Calculated properties

[SCAN+rVV10] intermetallic Pd₂Bi (No. 36) (remark: doubtful: it includes the strain energy of another functional's geometry): formation energy per atom = -0.18 eV per atom
[PET-OMat-S (machine-learned potential)] La₆Pt₄NiAuIn₆ (No. 189): formation energy per atom = -0.89 eV per atom
[MACE-MPA-0+D3(BJ) (machine-learned potential)] K2Li2SnTe4 (Fmm2): formation energy per atom = -0.80 eV per atom
[DFT-HSE06] intermetallic V₅Sn (No. 65) (remark: doubtful: it includes the strain energy of another functional's geometry): formation energy per atom = -0.12 eV per atom